near-interface oxygen vacancy in a-Y<sub>2</sub>O<sub>3</sub>/a-SiO<sub>2</sub>, 0.7 Å into the amorphous Y2O3 from interface 1, total charge 0, reaction: the O vacancy + H2 → 2 H on its cations | hybrid DFT (HSE06) (remark: one path at one site in one model; the H2 is bound to the site; not checked against measurements) | formation energy of the initial state from the neutral site and gas-phase H<sub>2</sub> 0.90 eV | apparent activation energy relative to the separated neutral site and gas-phase H<sub>2</sub> 0.97 eV | ΔE<sub>FS</sub> vs. neutral site + H<sub>2</sub>(g) -0.37 eV
O vacancy close to the o-Hf<sub>0.5</sub>Zr<sub>0.5</sub>O<sub>2</sub>(100)/a-Al<sub>2</sub>O<sub>3</sub> heterointerface, 1.3 Å into the amorphous Al2O3 from interface 1, total charge 0, reaction: the O vacancy + H2 → 2 H on its cations | HISS (remark: one path at one site in one model; the reactants have a lower arrangement; not checked against measurements) | formation energy of the initial state from the neutral site and gas-phase H<sub>2</sub> 1.53 eV
oxygen vacancy close to the interface between amorphous Al<sub>2</sub>O<sub>3</sub> and (-201) β-Ga<sub>2</sub>O<sub>3</sub>, 1.0 Å into the amorphous Al2O3 from interface 2, total charge 0, reaction: the O vacancy + H2 → 2 H on its cations | RPBE (remark: one path at one site in one model; not checked against measurements) | formation energy of the initial state from the neutral site and gas-phase H<sub>2</sub> 0.84 eV | apparent activation energy relative to the separated neutral site and gas-phase H<sub>2</sub> 1.82 eV | ΔE<sub>FS</sub> vs. neutral site + H<sub>2</sub>(g) -0.71 eV
regular Al-O bond near the interface of Al<sub>2</sub>O<sub>3</sub> on In-terminated InAs(001), 2.4 Å into the amorphous Al2O3 from interface 1, the upper cation-terminated (001) face of InAs against Al2O3, total charge 0, reaction: among the atoms of Al-O + H2, a step that breaks O-Al, O-Al, Al-O, Al-O, Al-O, Al-O and H-H and forms In-H, Al-O, Al-O, O-Al and O-H | HISS (remark: one path at one site in one model; an end point may not be fully relaxed; not checked against measurements) | formation energy of the initial state from the neutral site and gas-phase H<sub>2</sub> 0.50 eV | ΔE<sub>FS</sub> vs. neutral site + H<sub>2</sub>(g) 0.65 eV